Computed values

N2OTiZn2 (No. 4)
functional: DFT-HSE06
calculated Eg^dir: 4.16 eV

Heusler GaHfPd2
functional: DFT-r2SCAN
crystal density: 11.85 g cm⁻³
energy above the convex hull of competing phases: 33 meV/atom
atomization energy per atom: 5.12 eV atom⁻¹
electronic DOS g(EF): 0.53 per eV per atom

(10-14) Ga2Li6Mg surface (No. 166)
functional: DFT-r2SCAN
WF: 3.10 eV

MgHgTe2 (I-42d)
functional: DFT-r2SCAN
incompressibility: 39 GPa

Hg2Se4Sn (No. 82)
functional: r²SCAN+rVV10
G: 16 GPa
modulus of elasticity: 41 GPa

MnNi4 (Cmmm), (511) surface
functional: DFT-r2SCAN
surface formation energy: 2.17 J/m^2

BaTi(PO4)2 (C2/m)
functional: r²SCAN+rVV10
crystal density: 3.82 g cm⁻³
atomization energy per atom: 6.10 eV atom⁻¹

Mg3CrO6 (R-3)
functional: DFT-r2SCAN
E_form: -2.34 eV atom⁻¹